First-principles data

- periclase (MgO), Ge_i defect, in the lowest form on its migration path: r²SCAN (remark: not checked against measurements) V_rel (q = 0) 37.0 Å^3
- layered hexagonal phase of AlN containing magnesium at 4.17% and zirconium at 4.17% of the cation sites, constrained to stay flat, stress-free, one quasi-random Al44Mg2Zr2N48 cell: r²SCAN+rVV10 (remark: not checked against measurements) energy relative to the wurtzite phase 182.7 meV per formula unit
- Cu on W's site in amorphous W64B20N16, mean over sites: RPBE on r²SCAN geometries (remark: not checked against measurements; a learned potential made the glass) site-substitution energy against elemental bulk Cu and W 0.79 eV
- gas-phase dissociative electron attachment e⁻ + ZrMe4 → ZrMe3 + CH3⁻: r²SCAN-D4//ωB97X-D3(BJ) (remark: not checked against measurements) thermodynamic threshold (T = 0 K) 3.12 eV
- gas-phase reaction GaH2(iPr) → GaH3 + propene: ωB97M-V//PBE0-D3(BJ) (remark: not checked against measurements) reaction enthalpy at 298 K 91.6 kJ/mol, ΔG_rxn at 298 K and 1 bar 50 kJ/mol, ΔG_rxn at 500 K and 1 bar 21 kJ/mol, ΔG_rxn at 700 K and 1 bar -7 kJ/mol
- β-Si3N4 in P63/m, Ti on Si's site next to a vacancy of N, charge 0, spin 1/2, on the N site with 3 Si at a mean 1.73 Å, about Cs symmetry, nucleus: Si with 4 N at 1.71 to 1.74 Å, 3.17 Å from the atom with the most spin, mean of 2 alike: DD-PBE0 on HSE06 geometries (remark: the isotropic part lacks core polarization) Fermi-contact hyperfine coupling a for silicon-29 -8.02 MHz, ²⁹Si anisotropic HFCC A_aniso (A∥ = A_iso + 2A_aniso) -0.43 MHz
- 4H-SiC, (V_C–V_C) defect complex, 4H polytype, charge -1, spin 1/2, on the quasi-cubic site of C and the quasi-cubic site of C, about C1 symmetry, nucleus: C with 4 Si at 1.88 Å, 1.88 Å from the atom with the most spin: HSE isotropic ¹³C hyperfine coupling constant 18.9 MHz, axial component b of the carbon-13 hyperfine tensor (A∥ = a + 2b) 3.06 MHz, Voronoi spin population of the atom 0.033 electrons, s-orbital spin population in the atom's PAW sphere 0.003 electrons, p-projected spin magnetization within the atom's PAW sphere 0.013 electrons
- zinc blende InSb in F-43m, No. 216, Y_In defect: r²SCAN+rVV10 shortest Y–Sb separation, defect charge 0 2.95 Å, magnitude of the Y displacement from its lattice site for defect charge 0 0.20 Å
- dissociative electron attachment to gas-phase Al(CF3)Cl2 forming CF3⁻ and AlCl2: ωB97M-V//ωB97X-D3(BJ) (remark: not checked against measurements) thermodynamic threshold (T = 0 K) 1.55 eV
- gas-phase dissociative ionization e⁻ + SiH2(NMe3) → SiH2 + NMe3⁺ + 2 e⁻: r²SCAN-D4//ωB97X-D3(BJ) (remark: not checked against measurements) thermodynamic threshold (T = 0 K) 8.95 eV
- hydroxylated α-cristobalite SiO2(101) with 4.9 single silanols per nm², reaction O-SiMe2(NMe2)* + MeOH → O-SiMe2(OMe)* + HNMe2 (co-reactant's ligand exchange; following O-H* + SiMe2(NMe2)2 → O-SiMe2(NMe2)* + HNMe2; the grafted Si is bonded to one O of the surface), 1.63 nm² cell: transition-state theory on ωB97M-V//r²SCAN+rVV10 (remark: r2SCAN+rVV10 missed its lab check on barriers; a higher saddle may lie on the way) log10 k (s⁻¹) for barrier crossing from the adsorbed state, 100 °C -2.4, log10 k (s⁻¹) for barrier crossing from the adsorbed state, 200 °C 0.7, log10 k (s⁻¹) for barrier crossing from the adsorbed state, 300 °C 2.8, log10 k (s⁻¹) for barrier crossing from the adsorbed state, 400 °C 4.3
- F_O in amorphous In-Zn oxide (In:Zn = 1:1), at an O site originally bonded to Zn at 1.95 Å, In at 2.07 Å, Zn at 2.08 Å, In at 2.14 Å: HSE (remark: a learned potential made the glass; not checked against measurements; one site in one model) ΔE for filling V_O with ½F2 (q = 0 → +1, EF = E_CBM, negative if favorable) -4.40 eV, ΔE for filling V_O with ½F2 (q = +2 → +1, EF = E_CBM, negative if favorable) -4.53 eV